First-principles data

Formula, Case, Functional, Calculated band gap [eV]
CdCl2, "sheet, two layers, parallel, Cl over a deeper Cl", SCAN, 4.33